LiAgAl₂S₄ in I4̄ by r2SCAN+D3(BJ)-ATM -> theoretical maximum gap around the Fermi energy 3.270 eV, theoretical E_gap (HOMO-LUMO) 3.270 eV
Cs₂PbSn₂Te₄ in C2/m, neutral lead self-interstitial (Pbᵢ), 27-atom simulation cell by HSE12 -> theoretical maximum gap around the Fermi energy 0.998 eV, theoretical E_gap (HOMO-LUMO) 0.998 eV
Cs2Au2SnS4 in C2/c by DFT (PBEsol) -> theoretical maximum gap around the Fermi energy 1.908 eV, theoretical E_gap (HOMO-LUMO) 1.908 eV
Ge₂ZrF₈ in C2/m, fluorine-site chlorine (Cl_F) (site 3 of 3), substitution level 1/32 by LC-ωPBE (remark: doubtful: the cells may differ in a second way, such as a distortion that only some of them made, so their differences needn't come from the stated change) -> theoretical maximum gap around the Fermi energy 11.05 eV, theoretical E_gap (HOMO-LUMO) 11.05 eV